* Bi2CsNaPd in Cmcm, orthorhombic: HSE computed lowest direct bandgap 0.97 eV, computed band gap in the presence of spin-orbit coupling 0.52 eV, computed SOC-corrected minimum direct gap 0.72 eV
* AgEuTe3Y in Cmcm, orthorhombic: HSE computed lowest direct bandgap 1.39 eV
* LaIrPdGa2 in P4/nmm: r²SCAN EFG tensor eigenvalue Vzz for La 4.39 ×10²¹ V/m², EFG asymmetry parameter η at the La site 0.00, La quadrupolar coupling constant CQ (absolute value) 21.9 MHz, highest La NQR frequency 4.69 MHz, EFG tensor eigenvalue Vzz for Pd 9.94 ×10²¹ V/m², EFG asymmetry parameter η at the Pd site 0.00
* Mg3BN3 in P63/mmc: HSE computed lowest direct bandgap 2.53 eV, computed band gap in the presence of spin-orbit coupling 2.52 eV